DFT results

orthorhombic RhBaSb2 (Cmcm, no. 63)
functional: r2SCAN
rigidity modulus: 29 GPa
modulus of elasticity in tension: 77 GPa

SrHgSiSe4 (Ama2)
functional: r2SCAN
rigidity modulus: 18 GPa
modulus of elasticity in tension: 46 GPa

monoclinic RuAsTe (P2_1/c, no. 14)
functional: r2SCAN
rigidity modulus: 93 GPa
modulus of elasticity in tension: 225 GPa

trigonal Fe5Ge (P-3m1, no. 164)
functional: r2SCAN
rigidity modulus: 46 GPa
modulus of elasticity in tension: 125 GPa